Computed values

crystal, space group, theory, result
Cs₂TiO₂S, "Cmcm, No. 63", r²SCAN, nearest-neighbour Ti–O distance 1.94 angstrom; nearest-neighbour Ti–S distance 2.30 angstrom; nearest-neighbour Cs–O distance 3.17 angstrom
Ca3Cu2Au9, Immm, r²SCAN, nearest-neighbour Cu–Au distance 2.63 angstrom; minimum Au–Au interatomic distance 2.69 angstrom; nearest-neighbour Ca–Au distance 3.12 angstrom
Ba₂SnOF₆, "Cc, No. 9", r²SCAN, O 2p PDOS per atom integrated over occupied states 5.1; VBM-referenced center of mass of the occupied O 2p partial DOS -1.08 eV; F 2p PDOS per atom integrated over occupied states 5.7; VBM-referenced center of mass of the occupied F 2p partial DOS -2.14 eV
Zr₄Ru₅Sn, "P4/mmm, No. 123", r²SCAN, DOS at EF 0.19 per eV per atom
CaZnF₄, "Cmc2₁, No. 36", r2SCAN shifted to the HSE06 gap, "E_onset (direct absorption, α = 1/μm) 7.94 eV; calculated E_onset − Eg 1.06 eV; E_onset (direct absorption, α = 10/μm) 8.55 eV; optical absorption coefficient for vertical transitions at a wavelength of 589 nm 0.00 per μm; ideal solar cell efficiency η (thickness L = 0.5 μm, direct absorption) 0.0 %"
α-Sn, "Fd3̄m, No. 227", r²SCAN, solar energy absorption of an opaque layer 53 %; luminous transmittance of a 10 nm thick film 29 %; mean imaginary dielectric constant ε₂ due to interband transitions at wavelengths of 800 to 2500 nm 13
Ca₃Pd₇Bi₄, "C2/m, No. 12", r²SCAN, E_f -0.6 eV/atom
GaAl(BO₃)₂, "R3̄, No. 148", r²SCAN, band-gap shift per unit pressure 58.7 meV/GPa; calculated volume deformation potential of the band gap aV -12.6 eV; calculated aV (lowest direct gap) -13.0 eV; hydrostatic bulk modulus 215 GPa